Calculated properties

Calculations on the reaction [C4H9S]* + Ru(EtCp)2 → EtCp* + [C4H9S]Ru(EtCp) (Ru(EtCp)2 = bis(ethylcyclopentadienyl)ruthenium) at a full inhibitor layer of butanethiol (bound by BuSH + OH* → C4H9S* + H2O; 5.2 per nm²), less one molecule per cell, on amorphous InGaZnO4 with 6.9 OH per nm² (1.16 nm² cell, gas at 10 Pa) with transition-state theory on optB88-vdW//r2SCAN+rVV10 (remark: not checked against measurements; a lower path may exist; from a constrained structure, not a true saddle; one patch of a glass that a learned potential made; the slab has a lower form; with estimated vibrations) yield a common logarithm of the forward reaction rate coefficient (per second, from the adsorbed state) at 250 °C of -29.4.